Nb4CoP (P4/mcc) by r²SCAN (remark: without LO-TO splitting) → highest-frequency Γ mode without LO–TO splitting 349 cm^-1
Mg2CdZn2Te5 (I-4m2, tetragonal), holes by r2SCAN with spin–orbit coupling → Seebeck coefficient at 900 K and a carrier concentration of 1e+18 cm⁻³ 646 uV/K, Seebeck coefficient at 900 K and a carrier concentration of 1e+19 cm⁻³ 448 uV/K, Seebeck coefficient at 900 K and a carrier concentration of 1e+20 cm⁻³ 256 uV/K, Seebeck coefficient at 900 K and a carrier concentration of 1e+21 cm⁻³ 95 uV/K